DFT results

MgPb3Se2Te2 (space group Cmm2) | HSE | computed smallest direct gap: 1.053 eV
CsTaAs2O8 (space group C2/m, monoclinic), -1% (010) biaxial strain | HSE | computed smallest direct gap: 5.008 eV | E_strained − E_unstrained: 0.760 meV atom⁻¹ | mean in-plane stress σ∥ (positive = tensile): -0.415 GPa
USbAsO6, freestanding sheet, under an in-plane biaxial strain of +2% | HSE | computed smallest direct gap: 3.719 eV | E_strained − E_unstrained: 4.476 meV atom⁻¹ | average in-plane stress (tensile positive): 1.130 N/m
rhombohedral sulfur, 0.5 GPa | evGW0@r²SCAN | computed smallest direct gap: 4.179 eV
Si5Ge4Sn (space group Imm2, orthorhombic), 2 GPa | GW (G0W0 from HSE06) | computed smallest direct gap: 0.662 eV
NaHg2GaS4 (space group I-42m, tetragonal), +2.25% (001) biaxial strain | HSE | computed smallest direct gap: 1.592 eV | direction-averaged hole mass mh (harmonic mean): 0.420 m_e | E_strained − E_unstrained: 3.164 meV atom⁻¹ | mean in-plane stress σ∥ (positive = tensile): 0.936 GPa
Sr3Bi2 (tristrontium dibismuthide) (space group R-3c, rhombohedral) | HSE | computed smallest direct gap: 1.096 eV
MgHg2ZnTe4 (space group R3m) | r²SCAN | computed smallest direct gap: 0.384 eV
Ga2Al4Sb3As3 (space group P3m1, trigonal) | HSEsol | computed smallest direct gap: 0.886 eV
Cd4HgZnTe6 (space group P3m1, trigonal) | B3LYP (remark: doubtful: differences from other cells or methods may come from unequal k-meshes, smearings or other settings) | computed smallest direct gap: 1.512 eV
Sc3BP4 (space group R3m, rhombohedral), keeping the Al3BP4 lattice | GGA-PBEsol | computed smallest direct gap: 0.815 eV
Ba2LaNbO6 (space group C2/m, monoclinic), +4.5% shear, axes [010] and [100] | GGA-PBEsol | computed smallest direct gap: 3.258 eV
C10F8 (space group P21/c, monoclinic), +2.4% uniaxial strain parallel to [010] | HSE06+D3(BJ) | computed smallest direct gap: 4.104 eV | E_strained − E_unstrained: 0.151 meV atom⁻¹ | uniaxial stress σ (positive in tension): 0.192 GPa
Sc2InSbO6 (space group R3, rhombohedral) | HSE | computed smallest direct gap: 3.162 eV | direction-averaged hole mass mh (harmonic mean): 2.289 m_e
H2TeNF5 (space group P21, monoclinic), 1.5 GPa | r²SCAN+D3(BJ) | computed smallest direct gap: 3.133 eV
AgAlS2 (space group R3m) | DFT-LDA | computed smallest direct gap: 1.773 eV; vs experimental value: AgAlS2 (chalcopyrite, I-42d): band gap = 3.13 eV
La2NSeF (space group C2/m, monoclinic) | HSE | computed smallest direct gap: 3.319 eV
K2SI3Br3 (space group Fmm2), +2.4% biaxial strain in the (001) plane, other dimensions held | M06-2X | computed smallest direct gap: 3.978 eV
C7H9NO2S (space group P1, triclinic), 2 GPa | HSE06+D3 | computed smallest direct gap: 5.006 eV
BaSrCl4 (space group P4/mmm, tetragonal), (110) biaxial strain, ε∥ = +2.4%, ε⊥ = 0 | DFT-LDA | computed smallest direct gap: 5.231 eV
ScI3 (scandium iodide) (space group Cmcm, orthorhombic) | rVV10 | computed smallest direct gap: 1.504 eV
Sr3Sb2O8 (space group R-3m, rhombohedral), +2% (0001) biaxial strain | PBE0 | computed smallest direct gap: 5.132 eV
MgHgCdSe3 (space group P3m1, trigonal) | PBE0@PBE | computed smallest direct gap: 1.736 eV
InAl3BP5 (space group Cm, monoclinic) | evGW0@r²SCAN | computed smallest direct gap: 1.993 eV